According to r2SCAN on a learned potential's paths, La vacancy hopping in La2MoO6 (P21/c) (ion charge: 3, path: the easiest that leads in all three directions) has a 3D migration barrier of 1.70 eV.
According to r2SCAN+rVV10 on a learned potential's paths, S vacancy hopping in 2H-SnS2 (P-3m1) (ion charge: -2, path: the easiest that leads in all three directions) has a 3D migration barrier of 2.11 eV.
At the r2SCAN on a learned potential's paths level, Cu interstitial migration in NiCu3 (Pm-3m) (path: the easiest that leads in all three directions) shows a 3D migration barrier of 0.42 eV.
At the r2SCAN+U on a learned potential's paths level, Mg vacancy hopping in Mg2Mn(PO4)2 (P21/c) (ion charge: 2, path: the easiest that leads in all three directions) shows a 3D migration barrier of 2.23 eV.